Computed values

1. gas-phase ion-pair formation e⁻ + Rh(hfac)(cod) → Rh(hfac)⁻ + cod⁺ + e⁻, cod: 1,5-cyclooctadiene, hfac: hexafluoroacetylacetonato: PBE0-D3(BJ)//ωB97X-D3(BJ) (remark: not checked against measurements; the double hybrid and the other functionals disagree) Eth (thermochemical, 0 K) 10.45 eV